CsAuI2Cl (I4/mmm): theory against experiment

Lattice constant a: calculated: PBEsol 8.112 Å | lab: 7.918 Å (tetragonal distorted perovskite, powder X-ray diffraction)
Lattice constant c: calculated: PBEsol 11.17 Å | lab: 11.164 Å (tetragonal distorted perovskite, powder X-ray diffraction)